Relaxed structures from a DFT study of these cases:
- solid Ce2(dme)3(hfac)6; molecular crystal, an ordered model of a disordered crystal
- gaseous Ce2(dme)3(hfac)6; an ordered model of a disordered crystal

They can include metastable forms, forms that only their symmetry keeps from distorting, and reference structures, such as a clean host or a free molecule. Many lattices were held, and may come from another functional.

The crystal (CeC21H18O9F18), relaxed in rev-vdW-DF2 with the lattice free:
{"group": "P2_1/c", "cell": {"a": 8.9, "b": 13.93, "c": 25.576, "beta": 105.42}, "sites": [["C", "4e", 0.0034, 0.163, 0.8649], ["C", "4e", 0.0111, 0.6531, 0.2613], ["C", "4e", 0.0537, 0.5491, 0.8582], ["C", "4e", 0.0663, 0.1257, 0.917], ["C", "4e", 0.1021, 0.0901, 0.6363], ["C", "4e", 0.1252, 0.6041, 0.6745], ["C", "4e", 0.1681, 0.6157, 0.8543], ["C", "4e", 0.1789, 0.1769, 0.9558], ["C", "4e", 0.2089, 0.0433, 0.4843], ["C", "4e", 0.237, 0.1357, 0.0136], ["C", "4e", 0.2443, 0.727, 0.5093], ["C", "4e", 0.2488, 0.1843, 0.2317], ["C", "4e", 0.3114, 0.5883, 0.846], ["C", "4e", 0.3686, 0.628, 0.1752], ["C", "4e", 0.391, 0.7191, 0.5577], ["C", "4e", 0.4078, 0.1399, 0.2505], ["C", "4e", 0.4129, 0.0085, 0.8527], ["C", "4e", 0.4222, 0.6682, 0.8374], ["C", "4e", 0.4289, 0.6284, 0.581], ["C", "4e", 0.4409, 0.1123, 0.8746], ["C", "4e", 0.4529, 0.516, 0.972], ["Ce", "4e", 0.2785, 0.1583, 0.368], ["F", "4e", 0.0928, 0.1832, 0.6195], ["F", "4e", 0.0928, 0.5935, 0.7234], ["F", "4e", 0.1429, 0.7066, 0.0202], ["F", "4e", 0.1441, 0.5142, 0.656], ["F", "4e", 0.1571, 0.0378, 0.6004], ["F", "4e", 0.1611, 0.0542, 0.0217], ["F", "4e", 0.1642, 0.6437, 0.4962], ["F", "4e", 0.2109, 0.0858, 0.6853], ["F", "4e", 0.2206, 0.2009, 0.0512], ["F", "4e", 0.2657, 0.6497, 0.6839], ["F", "4e", 0.2837, 0.7423, 0.964], ["F", "4e", 0.3121, 0.5375, 0.3765], ["F", "4e", 0.3471, 0.0075, 0.7983], ["F", "4e", 0.3569, 0.7424, 0.332], ["F", "4e", 0.3918, 0.1137, 0.0241], ["F", "4e", 0.4481, 0.1716, 0.6198], ["F", "4e", 0.4543, 0.0449, 0.1374], ["F", "4e", 0.4703, 0.6508, 0.792], ["H", "4e", 0.0237, 0.0576, 0.9282], ["H", "4e", 0.0385, 0.6183, 0.3015], ["H", "4e", 0.0458, 0.7292, 0.2652], ["H", "4e", 0.0718, 0.6161, 0.2351], ["H", "4e", 0.0983, 0.0717, 0.459], ["H", "4e", 0.1429, 0.6917, 0.8562], ["H", "4e", 0.1922, 0.5311, 0.9965], ["H", "4e", 0.1975, 0.1663, 0.1886], ["H", "4e", 0.2495, 0.0893, 0.5202], ["H", "4e", 0.2539, 0.2368, 0.7365], ["H", "4e", 0.2946, 0.6616, 0.1984], ["H", "4e", 0.3243, 0.6458, 0.1321], ["H", "4e", 0.3535, 0.5681, 0.5647], ["H", "4e", 0.3712, 0.5497, 0.1806], ["H", "4e", 0.4004, 0.0607, 0.2472], ["H", "4e", 0.4155, 0.5914, 0.9732], ["H", "4e", 0.478, 0.0096, 0.5576], ["H", "4e", 0.4831, 0.1665, 0.2257], ["O", "4e", 0.0358, 0.2412, 0.8452], ["O", "4e", 0.0569, 0.0415, 0.3558], ["O", "4e", 0.1536, 0.1443, 0.2641], ["O", "4e", 0.2439, 0.245, 0.4494], ["O", "4e", 0.3187, 0.0444, 0.4516], ["O", "4e", 0.3382, 0.1714, 0.851], ["O", "4e", 0.3658, 0.5047, 0.8455], ["O", "4e", 0.4602, 0.7015, 0.0711], ["O", "4e", 0.4751, 0.1659, 0.3064]]}

A free molecule (42 C, 2 Ce, 36 F, 36 H and 18 O atoms), relaxed in rev-vdW-DF2:
134
pbc="F F F"
H 1.641 5.582 2.844
H -5.017 -0.455 -1.168
H -1.619 3.093 6.507
H -1.681 -5.562 -2.745
H 5.061 0.428 1.166
H 1.663 -3.065 -6.532
H -1.744 -1.557 1.525
H -2.312 -0.358 2.733
H -0.558 -0.697 2.592
H 1.804 1.585 -1.489
H 2.355 0.397 -2.716
H 0.606 0.753 -2.565
H -1.793 4.09 -2.172
H -0.381 4.162 -1.058
H -1.028 5.68 -1.776
H -5.526 4.863 2.882
H -5.736 3.163 2.352
H -6.534 4.49 1.425
H 1.776 -4.076 2.153
H 0.354 -4.085 1.052
H 0.943 -5.632 1.758
H 5.473 -4.936 -2.902
H 5.74 -3.253 -2.348
H 6.484 -4.62 -1.434
H -0.859 0.978 -0.811
H -1.164 -0.773 -0.604
H 0.899 -0.968 0.816
H 1.202 0.786 0.621
H -3.903 4.853 -1.346
H -3.172 6.463 -0.997
H -3.718 6.187 1.438
H -5.18 6.073 0.392
H 3.839 -4.92 1.319
H 3.05 -6.499 0.954
H 3.609 -6.216 -1.479
H 5.072 -6.165 -0.429
F -1.446 7.633 3.257
F 0.593 7.339 4.02
F -1.103 6.375 5.028
F 2.745 2.383 1.656
F 3.337 4.497 1.683
F 2.537 3.61 -0.158
F -4.341 0.166 -3.345
F -2.272 0.876 -3.138
F -3.915 2.322 -3.364
F -6.002 -1.69 0.569
F -6.772 -0.116 1.896
F -5.017 -1.303 2.491
F 1.527 2.242 4.73
F 0.485 0.374 5.239
F 0.508 2.045 6.668
F -4.427 5.194 5.316
F -3.64 4.182 7.098
F -5.226 3.234 5.909
F 1.445 -7.589 -3.245
F -0.663 -7.385 -3.829
F 0.903 -6.404 -5.017
F -2.753 -2.331 -1.653
F -3.343 -4.442 -1.565
F -2.49 -3.471 0.209
F 4.414 -0.223 3.344
F 2.332 -0.897 3.145
F 3.949 -2.372 3.347
F 6.096 1.636 -0.559
F 6.769 0.091 -1.969
F 5.023 1.341 -2.449
F -1.482 -2.27 -4.717
F -0.491 -0.392 -5.289
F -0.5 -2.096 -6.675
F 4.409 -5.2 -5.411
F 3.722 -4.051 -7.155
F 5.305 -3.245 -5.865
O -1.623 4.955 2.641
O 0.089 3.23 1.055
O -2.992 2.162 -0.758
O -4.221 1.172 1.635
O -0.914 2.009 3.432
O -3.468 3.122 3.73
O 1.586 -4.921 -2.669
O -0.08 -3.16 -1.071
O 3.027 -2.18 0.744
O 4.249 -1.181 -1.643
O 0.964 -1.966 -3.46
O 3.5 -3.129 -3.747
C 0.769 5.04 2.49
C -4.509 0.312 -0.589
C -1.818 2.913 5.455
C -0.799 -5.009 -2.434
C 4.546 -0.332 0.584
C 1.862 -2.888 -5.479
C -0.503 5.468 2.906
C 0.958 3.971 1.604
C -3.691 1.231 -1.255
C -4.702 0.354 0.802
C -0.86 2.257 4.671
C -3.056 3.288 4.914
C 0.46 -5.446 -2.879
C -0.964 -3.914 -1.578
C 3.731 -1.256 1.247
C 4.736 -0.368 -0.808
C 0.902 -2.235 -4.695
C 3.099 -3.268 -4.938
O -1.436 0.456 1.065
O 1.475 -0.431 -1.057
O -2.142 4.818 -0.238
O -4.481 4.264 1.161
O 2.079 -4.809 0.214
O 4.439 -4.324 -1.179
C -0.6 6.718 3.81
C 2.411 3.628 1.204
C -3.568 1.132 -2.79
C -5.632 -0.706 1.434
C 0.424 1.733 5.347
C -4.087 3.976 5.832
C 0.523 -6.721 -3.748
C -2.405 -3.553 -1.155
C 3.621 -1.171 2.785
C 5.667 0.691 -1.44
C -0.401 -1.75 -5.364
C 4.135 -3.94 -5.864
C -1.504 -0.612 2.036
C 1.552 0.65 -2.013
C -1.288 4.68 -1.39
C -5.647 4.2 2.011
C 1.241 -4.642 1.373
C 5.611 -4.29 -2.022
C -0.719 0.122 -0.138
C 0.758 -0.107 0.148
C -3.379 5.459 -0.582
C -4.224 5.589 0.659
C 3.293 -5.498 0.549
C 4.134 -5.645 -0.692
Ce -2.336 2.828 1.564
Ce 2.349 -2.813 -1.586

A free molecule (42 C, 2 Ce, 36 F, 36 H and 18 O atoms), relaxed in rev-vdW-DF2:
134
pbc="F F F"
H 2.87 7.146 -2.035
H 4.628 -2.071 -0.559
H -2.515 3.875 -1.786
H 0.368 -6.329 2.935
H -4.903 1.353 -0.569
H 1.226 -1.731 5.307
H 0.836 2.633 1.587
H 2.582 2.345 1.255
H 1.679 1.2 2.304
H -0.621 -3.179 -1.518
H -2.386 -2.82 -1.456
H -1.312 -1.816 -2.485
H 6.302 1.599 -2.335
H 5.64 3.016 -1.449
H 6.555 3.265 -2.984
H 0.867 2.758 -5.535
H 0.452 1.138 -4.867
H 1.424 1.258 -6.377
H -4.757 -4.372 -0.516
H -3.176 -5.142 -0.118
H -4.709 -5.95 0.364
H -4.413 -1.609 5.188
H -4.222 -0.28 4.001
H -5.864 -0.952 4.329
H -0.773 1.119 0.009
H -0.172 0.182 1.407
H 0.867 -1.5 -0.148
H 0.262 -0.556 -1.557
H 4.938 0.896 -4.409
H 5.634 2.459 -4.971
H 3.356 3.382 -5.348
H 3.612 1.859 -6.274
H -6.005 -3.396 1.326
H -5.968 -4.997 2.152
H -4.705 -3.987 4.069
H -6.283 -3.166 3.782
F 2.052 6.079 -5.426
F 1.662 7.69 -3.983
F 0.156 6.126 -4.314
F 3.76 5.739 1.272
F 4.127 7.434 -0.075
F 5.536 5.748 -0.026
F 5.817 -1.233 1.322
F 5.096 0.74 1.962
F 6.685 0.59 0.451
F 3.622 -3.591 -2.07
F 3.608 -2.451 -3.95
F 1.731 -2.805 -2.862
F -0.311 6.456 -0.793
F -0.509 5.334 1.087
F -2.261 5.631 -0.205
F -2.089 1.645 -4.616
F -3.568 2.258 -3.112
F -2.51 0.347 -2.894
F -2.302 -6.193 5.404
F -0.147 -6.585 5.221
F -0.848 -4.661 6.014
F 1.187 -4.919 -0.4
F 1.327 -6.739 0.822
F -0.319 -6.506 -0.617
F -6.609 -1.761 -1.154
F -6.006 0.068 -2.216
F -4.918 -1.809 -2.558
F -2.191 2.799 1.578
F -4.124 3.228 0.626
F -4.058 2.524 2.707
F 2.524 -3.427 2.154
F 2.814 -1.248 2.186
F 3.115 -2.43 4.019
F -2.199 -1.623 6.762
F -0.121 -1.002 7.109
F -1.56 0.415 6.243
O 1.919 4.225 -3.334
O 3.468 4.063 -0.911
O 4.039 1.212 -0.503
O 2.581 -0.234 -2.448
O 0.661 3.742 -0.792
O -0.103 1.71 -2.597
O -2.003 -4.07 3.568
O -1.208 -4.274 0.832
O -4.062 -1.812 0.061
O -2.842 0.131 1.753
O 0.101 -2.172 2.197
O -1.826 -1.309 4.028
C 2.806 6.062 -2.068
C 4.155 -1.151 -0.891
C -1.508 3.468 -1.762
C -0.335 -5.543 2.673
C -4.377 0.564 -0.038
C 0.475 -1.747 4.522
C 2.113 5.458 -3.124
C 3.431 5.318 -1.055
C 4.471 0.054 -0.244
C 3.254 -1.19 -1.963
C -0.534 4.096 -0.962
C -1.216 2.315 -2.492
C -1.167 -5.01 3.672
C -0.435 -5.144 1.334
C -4.566 -0.766 -0.438
C -3.548 0.9 1.042
C 0.847 -2.084 3.216
C -0.842 -1.357 4.815
O 1.307 1.076 0.253
O -1.208 -1.483 -0.427
O 4.611 2.533 -3.156
O 2.404 1.689 -4.589
O -4.128 -4.286 1.481
O -4.594 -2.113 3.156
C 1.493 6.362 -4.21
C 4.212 6.08 0.037
C 5.518 0.022 0.891
C 3.055 -2.53 -2.702
C -0.924 5.386 -0.204
C -2.364 1.649 -3.28
C -1.102 -5.626 5.087
C 0.458 -5.841 0.288
C -5.531 -1.05 -1.609
C -3.485 2.38 1.478
C 2.341 -2.312 2.909
C -1.17 -0.891 6.25
C 1.609 1.866 1.428
C -1.383 -2.386 -1.546
C 5.86 2.604 -2.439
C 1.211 1.719 -5.398
C -4.205 -4.979 0.22
C -4.79 -1.183 4.245
C 0.022 0.433 0.351
C 0.072 -0.821 -0.504
C 4.766 1.988 -4.475
C 3.518 2.292 -5.261
C -5.434 -4.037 2.024
C -5.281 -3.362 3.362
Ce 2.263 2.189 -1.965
Ce -2.352 -2.321 1.826
